Simulation summary

vdW-DF-cx run on Nb3Te2 in I4/mmm finished: heat of formation = -0.35 eV per atom
DFT-r2SCAN run on Ba1 O12 U4 in Im-3m, cubic finished: heat of formation = -3.39 eV per atom
r²SCAN+rVV10 run on PdAl2S4 in I4/m finished: heat of formation = -0.97 eV per atom
DFT-r2SCAN run on Li13 Pb3 in R-3m, rhombohedral finished: heat of formation = -0.32 eV per atom